Calculated properties

HSE06 with spin–orbit coupling run on Ag2HgSiS4 in I-42m, #121 finished: intrinsic charge-carrier density (ni, 900 K) = 4.7e+15 cm^-3
DFT-r2SCAN run on MnPS3 (manganese phosphorus trisulfide) in C2/m, #12, S 2p level, reference: 2H-TaS2, in space group 194 finished: core-level-to-VBM binding energy difference = 161.64 eV, core-electron binding energy shift (ΔCEBE) = 0.83 eV, initial-state shift = 0.09 eV, final-state relaxation component of ΔBE = 0.74 eV
r2SCAN+rVV10 run on SmOBr in P4/nmm, at 600 K finished: median speed of heat-carrying phonons along the lowest-κ direction = 1.1 km s⁻¹, κ-weighted median phonon lifetime for transport along the least conductive direction = 3.3 ps
DFT-r2SCAN run on KMgP in P4/nmm finished: closest Mg–P contact distance = 2.63 Å, closest K–P contact distance = 3.41 Å